DFT results

Calculations on Y₂NiInSn₅ in Amm2 with DFT (r2SCAN) yield a modulus of rigidity (G) of 38 GPa and a Young's modulus of 97 GPa.
With DFT (r2SCAN), we obtain for PdCrSbO₆ in P4₂nm a modulus of rigidity (G) of 79 GPa and a Young's modulus of 213 GPa.
With DFT (r2SCAN), we obtain for Y₂ZnTe in Cmcm a modulus of rigidity (G) of 33 GPa and a Young's modulus of 83 GPa.
Calculations on Sc₁₁W₁₂MoO₄₈ in P2/m with r2SCAN+U yield a modulus of rigidity (G) of 101 GPa and a Young's modulus of 263 GPa.
Calculations on ZrNi₂Si₂ in I4/mmm with DFT (r2SCAN) yield a modulus of rigidity (G) of 90 GPa and a Young's modulus of 231 GPa.
With DFT (PBEsol), we obtain for Hf₄C₃ in R-3m a modulus of rigidity (G) of 105 GPa and a Young's modulus of 265 GPa.
Calculations on La3Ga5SnO14 in P321 with DFT (r2SCAN) yield a modulus of rigidity (G) of 47 GPa and a Young's modulus of 127 GPa.
With r2SCAN+U, we obtain for Ca₃Fe₂TiO₈ in P2₁ a modulus of rigidity (G) of 70 GPa and a Young's modulus of 181 GPa.
With DFT (r2SCAN), we obtain for BaLa₄O₆ in Cmcm a modulus of rigidity (G) of 43 GPa and a Young's modulus of 114 GPa.
Calculations on Ag₂MgSiSe₄ in Pmn2₁ with r2SCAN+rVV10 yield a modulus of rigidity (G) of 14 GPa and a Young's modulus of 37 GPa.
With DFT (r2SCAN), we obtain for MnRuSn₄ in I422 a modulus of rigidity (G) of 60 GPa and a Young's modulus of 149 GPa.
Calculations on ordered GaSb₀.₅P₀.₅ in P-4m2 with DFT (r2SCAN) yield a modulus of rigidity (G) of 43 GPa and a Young's modulus of 107 GPa.
Calculations on BaPtSi2 in Pmmn with DFT (r2SCAN) yield a modulus of rigidity (G) of 31 GPa and a Young's modulus of 81 GPa.
Calculations on Y₂IrAl₈ in P4/mmm with DFT (r2SCAN) yield a modulus of rigidity (G) of 74 GPa and a Young's modulus of 176 GPa.
With DFT (r2SCAN), we obtain for MoSi₁₅C₁₆ in I-43m a modulus of rigidity (G) of 180 GPa and a Young's modulus of 425 GPa.
With DFT (r2SCAN), we obtain for AgCd2InS4 in Pmn21 a modulus of rigidity (G) of 16 GPa and a Young's modulus of 44 GPa.
Calculations on NiGa₇Si₈O₂₈ in P1 with DFT (r2SCAN) yield a modulus of rigidity (G) of 70 GPa and a Young's modulus of 177 GPa.
Calculations on Nb5In in C2/m with DFT (r2SCAN) yield a modulus of rigidity (G) of 51 GPa and a Young's modulus of 139 GPa.
With r2SCAN+rVV10, we obtain for Ag2CdGeSe4 in Pc a modulus of rigidity (G) of 13 GPa and a Young's modulus of 35 GPa.
Calculations on SrIr₄Ge₅As in I222 (non-spin-polarized) with DFT (r2SCAN) yield a modulus of rigidity (G) of 51.1 GPa and a Young's modulus of 138 GPa.
With DFT (r2SCAN), we obtain for Pt₄BeZn₃ in P4/mmm a modulus of rigidity (G) of 79 GPa and a Young's modulus of 210 GPa.
With DFT (r2SCAN), we obtain for CoAu₂O₅ in C2 a modulus of rigidity (G) of 51 GPa and a Young's modulus of 133 GPa.
Calculations on Ba₂LaTaO₆ in C2/m with DFT (r2SCAN) yield a modulus of rigidity (G) of 45 GPa and a Young's modulus of 122 GPa.
With DFT (r2SCAN), we obtain for Ta₆MoFe in I4/mmm a modulus of rigidity (G) of 82 GPa and a Young's modulus of 217 GPa.